ZrScN₂ (P4/mmm) by DFT (r2SCAN) (remark: metallic, and in good metals electrons carry most of the heat) → electronic thermal conductivity by Wiedemann Franz at 300 K 68.00 W/(m K), Debye mean of the sound speeds 6.13 km/s, highest sound speed in any direction 9.34 km/s, lowest sound speed in any direction 5.37 km/s, acoustic impedance of a polycrystal 53.0 MRayl, least lattice thermal conductivity at 300 K by Cahill's model 1.52 W/(m K)